DFT results

C on O's site with added H near the interface of amorphous Al2O3 on β-Ga2O3(-201), interface 1, 3.4 Å deep in β-Ga2O3 | DFT-r2SCAN (remark: one site in one model; a metastable level in HSE06; the passivant doesn't stay bonded at the defect; includes a wider rearrangement of the stack; an unsure charge correction; the same calculation in HSE06 missed its lab check) | (+5/+4) charge-state transition level above the valence-band edge of β-Ga2O3 2.16 eV | (+4/+3) charge-state transition level above the valence-band edge of β-Ga2O3 0.59 eV